We ran PBE on NiCu3Sb3As5 (Pm) and found that its mean distance from the Cu site to its 6 nearest neighbours is 2.556 Å.
When MgCuW2O8 (P2) is calculated with PBE, the mean distance from the Cu site to its 6 nearest neighbours is 2.117 Å.